Computed values

ScCuSn$_{2}$ in No. 63 was studied in DFT-r2SCAN, where its optical absorption per unit volume of a small spherical particle in water between 400 and 700 nm equals 14 μm²/μm³ and its optical absorption per unit volume of a small spherical particle in water between 700 and 1350 nm equals 4.0 μm²/μm³.

Mg$_{4}$Pd$_{5}$Ga in No. 123 was studied in DFT-r2SCAN, where its optical absorption per unit volume of a small spherical particle in water between 400 and 700 nm equals 33 μm²/μm³ and its optical absorption per unit volume of a small spherical particle in water between 700 and 1350 nm equals 3.3 μm²/μm³.

Within DFT-r2SCAN, CaPdSn$_{2}$ in No. 11 is found to have an optical absorption per unit volume of a small spherical particle in water between 400 and 700 nm of 20 μm²/μm³ and an optical absorption per unit volume of a small spherical particle in water between 700 and 1350 nm of 8.5 μm²/μm³.

Ti4MnRh in P4/mmm was studied in DFT-r2SCAN, where its optical absorption per unit volume of a small spherical particle in water between 400 and 700 nm equals 12 μm²/μm³ and its optical absorption per unit volume of a small spherical particle in water between 700 and 1350 nm equals 4.5 μm²/μm³.